Simulation summary

HISS+SOC gives Na2PtS2 [Immm] a calculated smallest valence-to-conduction band gap at the same k-point of 3.190 eV and a hole effective mass mh* harmonically averaged over directions of 1.050 m0.